DFT results

RuO2 in No. 136, rutile-type, (010)[001] shear, all other stress components relaxed by r2SCAN (remark: this method missed its lab check; run without spin, though a magnetic state lies lower at the highest stress; in r2SCAN an instability sets in before the peak) -> ratio of ideal shear strength to shear modulus 0.234